DFT results

Q: What does r2SCAN+rVV10 give for orthorhombic lanthanum tantalate (uniaxial strain ε = +3% along [100]) (remark: doubtful)?
A: The hole effective mass m<sub>h</sub>* harmonically averaged over directions is 2.559 mₑ.

Q: What does r2SCAN-L give for Ca<sub>2</sub>NiPdO<sub>6</sub> (space group R-3) (ordered, space group R-3, 100% unlike pairs)?
A: The hole effective mass m<sub>h</sub>* harmonically averaged over directions is 4.623 mₑ.

Task: estimate the r2SCAN+D3(BJ)-ATM result for C11H24Cl6Tl2Te2 (space group P-1).
Answer: hole effective mass m<sub>h</sub>* harmonically averaged over directions 4.230 mₑ

Q: What does MS1 give for CsInCdCl<sub>6</sub> (space group P312) (remark: doubtful)?
A: The hole effective mass m<sub>h</sub>* harmonically averaged over directions is 5.508 mₑ.

Task: estimate the HSE06+D3(BJ) result for C<sub>6</sub>H<sub>5</sub>FN<sub>2</sub> (space group P-1) (4.5 GPa) (remark: doubtful).
Answer: hole effective mass m<sub>h</sub>* harmonically averaged over directions 3.941 mₑ

Q: What does PBEsol give for KLiNb2O6 (space group Amm2)?
A: The hole effective mass m<sub>h</sub>* harmonically averaged over directions is 1.571 mₑ.

Task: estimate the r2SCAN+D3(BJ) result for AgSbS16F6 (space group C2/c) (at 1.5 GPa).
Answer: hole effective mass m<sub>h</sub>* harmonically averaged over directions 2.382 mₑ

Task: estimate the r2SCAN+rVV10 result for CrTeBr (space group C2/m).
Answer: hole effective mass m<sub>h</sub>* harmonically averaged over directions 0.587 mₑ and maximum spin magnetic moment on a single atom 3.290 μ_B

Task: estimate the r2SCAN result for KGaGeO4 (space group C2) (remark: doubtful).
Answer: hole effective mass m<sub>h</sub>* harmonically averaged over directions 5.069 mₑ

Task: estimate the TASK result for wurtzite-stannite copper zinc germanium sulfide (space group Pmn2<sub>1</sub>) (uniaxial strain ε = +1.6% along [010]).
Answer: hole effective mass m<sub>h</sub>* harmonically averaged over directions 0.700 mₑ

Q: What does r2SCAN+D4 give for boron monoselenide (space group R-3m) (2 GPa)?
A: The hole effective mass m<sub>h</sub>* harmonically averaged over directions is 0.480 mₑ.

Task: estimate the revTPSS result for FeSbTe (space group P2<sub>1</sub>/c).
Answer: hole effective mass m<sub>h</sub>* harmonically averaged over directions 0.711 mₑ

Q: What does mBEEF give for Cd<sub>7</sub>STe<sub>6</sub> (space group I-4m2)?
A: The hole effective mass m<sub>h</sub>* harmonically averaged over directions is 0.238 mₑ.

Task: estimate the r2SCAN+SOC result for Lu<sub>2</sub>Cu<sub>2</sub>SrPbS<sub>6</sub> (space group Amm2) (uniaxial strain ε = +1.5% along [100]).
Answer: hole effective mass m<sub>h</sub>* harmonically averaged over directions 1.249 mₑ

Task: estimate the r2SCAN result for CuGaSi<sub>2</sub>O<sub>6</sub> (space group R3) (10 GPa) (remark: doubtful).
Answer: hole effective mass m<sub>h</sub>* harmonically averaged over directions 4.457 mₑ

Task: estimate the r2SCAN+rVV10 result for Pb<sub>3</sub>SeO<sub>6</sub> (space group R-3) (using the Ba<sub>3</sub>SeO<sub>6</sub> cell parameters).
Answer: hole effective mass m<sub>h</sub>* harmonically averaged over directions 0.941 mₑ

Task: estimate the r2SCAN+D3(BJ) result for C<sub>14</sub>H<sub>16</sub>N<sub>2</sub>S<sub>6</sub> (space group P-1) (4 GPa) (remark: doubtful).
Answer: hole effective mass m<sub>h</sub>* harmonically averaged over directions 1.258 mₑ

Q: What does PBEsol+D3(BJ) give for Rb2ZnF2I2 (space group I4/mmm) (remark: doubtful)?
A: The hole effective mass m<sub>h</sub>* harmonically averaged over directions is 1.008 mₑ.

Q: What does r2SCAN+D3(BJ) give for copper(I) sulfate (space group P2/c)?
A: The hole effective mass m<sub>h</sub>* harmonically averaged over directions is 1.775 mₑ.

Task: estimate the r2SCAN+rVV10 result for tritin tetroxide (space group P2<sub>1</sub>/c) (uniaxial strain ε = -0.75% along [001]).
Answer: hole effective mass m<sub>h</sub>* harmonically averaged over directions 2.704 mₑ, energy difference ΔE with respect to the unstrained lattice 0.276 meV/atom and uniaxial tensile stress (negative in compression) -0.663 GPa

Q: What does PBEsol give for ordered Sr<sub>0.5</sub>Ca<sub>0.5</sub>Sn<sub>2</sub>O<sub>5</sub> (space group P1) (remark: doubtful)?
A: The hole effective mass m<sub>h</sub>* harmonically averaged over directions is 2.613 mₑ.

Task: estimate the rev-vdW-DF2 result for Ga<sub>7</sub>PAs<sub>6</sub> (space group R3m) (using the Al<sub>7</sub>PAs<sub>6</sub> cell parameters).
Answer: hole effective mass m<sub>h</sub>* harmonically averaged over directions 0.069 mₑ

Q: What does PBEsol give for ordered In<sub>0.125</sub>Ga<sub>0.375</sub>Al<sub>0.5</sub>As (space group C2) (3 GPa)?
A: The hole effective mass m<sub>h</sub>* harmonically averaged over directions is 0.173 mₑ.

Q: What does r2SCAN give for strontium hafnate (space group Cmcm) (remark: doubtful)?
A: The hole effective mass m<sub>h</sub>* harmonically averaged over directions is 1.787 mₑ.